Calculations on TiGeO4 [No. 51] (2:2 superlattice) with DFT (r2SCAN) yield a κl,avg (300 K) of 15.14 W/m·K and an orientation-averaged phonon thermal conductivity at 300 K for isotopically pure material of 15.35 W/m·K.
Calculations on RbCd2BO3Cl2 [R32] with hybrid DFT (HSE06) yield a mean atomic volume of 26 Å³ per atom.
With v2-sregTM, we obtain for CaCu4In [No. 216] (ε_[001] = +0.75%, uniaxial) an electronic density of states near the Fermi level (within about 0.2 eV) of 0.470 states/eV per atom.
Calculations on PtAu [P4/nmm] with RPA@r²SCAN yield a relative energy E_rel vs. the CuPt-type polymorph of 0.110 meV per atom.
With DFT (PBEsol), we obtain for Ga3AlPAs3 [P3m1] (-2% biaxial strain in the (0001) plane) an energy relative to the unstrained structure of 9.843 meV per atom and a ⟨σ∥⟩ (tension positive) of -3.692 GPa.
Calculations on ZrWS2Te2 [No. 156] (at a pressure of 4 GPa) with r²SCAN+rVV10 yield a mean atomic volume of 22 Å³ per atom.
Calculations on ZrS2Br2 [C2/m] (+1% biaxial strain in the (001) plane) with r²SCAN+D3(BJ)-ATM yield an energy relative to the unstrained structure of 1.390 meV per atom and a ⟨σ∥⟩ (tension positive) of 0.827 GPa.
With DFT (PBEsol), we obtain for Hf2Mo2CN3 [P4/mmm] (remark: without LO-TO splitting) a top zone-centre optical mode of 638 1/cm.
Calculations on PtGeSi [F-43m] with DFT-LDA yield a mean atomic volume of 16 Å³ per atom.
Calculations on MgVN2 [No. 166] with MACE-MPA-0 (machine-learned potential) yield a polycrystalline shear modulus in the Voigt-Reuss-Hill approximation of 104.8 GPa, a Hill-averaged Young's modulus of 260.9 GPa, a C11 of 315.9 GPa, a C12 of 98.35 GPa, a C13 of 95.26 GPa and a C33 of 327.4 GPa.
Calculations on LuTaN2 [No. 194] with MACE-MPA-0 (machine-learned potential) yield a mean atomic volume of 11 Å³ per atom.
Calculations on FeSi-type RuGe with DFT-LDA yield a mean atomic volume of 14 Å³ per atom.
With PET-MAD-S 1.6 (machine-learned potential), we obtain for SrCaCd2 [No. 225] a formation energy from the elements of -0.3 eV atom⁻¹.
With r²SCAN+D3(BJ), we obtain for Si2SSe3 [No. 8] a formation energy from the elements of -0.6 eV atom⁻¹.
Calculations on GaBNP [P3m1] with DFT (r2SCAN) yield a wavenumber of the lowest-lying optical phonon at the Brillouin zone centre (negative if imaginary) of 169.8 1/cm, a κl,avg (300 K) of 142.6 W/m·K, a lattice contribution to the thermal conductivity normal to the c axis at 300 K of 163.6 W/m·K, a lattice thermal conductivity parallel to c (300 K) of 100.8 W/m·K and an orientation-averaged phonon thermal conductivity at 300 K for isotopically pure material of 152.5 W/m·K.
With hybrid DFT (HSE06), we obtain for BaMgO2 [No. 152] a mean atomic volume of 17 Å³ per atom.